First-principles data

Q: What does rev-vdW-DF2 give for La2GeBr2 (space group R-3m)?
A: The theoretical band gap is 0.40 eV.

Task: estimate the PET-MAD-S 1.6 (machine-learned potential) result for MnP-type RuP.
Answer: volume 13.6 Å³ per atom

Q: What does revPBE give for the BeGeAs<sub>2</sub>(11-20) surface (space group No. 160) (film thickness 7.6 Å)?
A: The electron affinity is 4.47 eV.

Task: estimate the DFT-PBEsol result for the (001) surface of PdSeS (space group P21/c) (11.6 Å film).
Answer: density of states within about 0.2 eV of the Fermi level 0.277 states/eV per atom